Calculated properties

Be₅Se₂Te₃ (space group C2, #5) by r²SCAN+rVV10 => net magnetic moment 0.0 μB per atom
Ca₃O₄Sr (space group Cmmm, #65) by HSE06 => net magnetic moment 0.0 μB per atom
PtTe5 (space group P-3m1) by r2SCAN => net magnetic moment 0.0 μB per atom
AgAsIn₂S₂ (space group I-4m2, #119) by r²SCAN+rVV10 => net magnetic moment 0.0 μB per atom
NiAs-type scandium monotelluride by vdW-DF3-opt2 => net magnetic moment 0.0 μB per atom
AlSbTeZn (space group Pmn2₁, #31) by r²SCANh => net magnetic moment 0.0 μB per atom
Al₄C₄Ge (space group P6₃mc, #186) by r²SCAN+rVV10 => net magnetic moment 0.0 μB per atom
Ba₂N₃V (space group Cmce, #64) by r²SCAN+rVV10 => net magnetic moment 0.0 μB per atom
Al₃Sc₇ (space group Cmmm, #65) by r2SCAN (remark: the magnetic order is undecided) => net magnetic moment 0.0 μB per atom
Bi₈La₄Zn₃ (space group I-42m, #121) by r2SCAN => net magnetic moment 0.0 μB per atom
GeSi₂Y₅ (space group I4/mcm, #140) by r2SCAN => net magnetic moment 0.1 μB per atom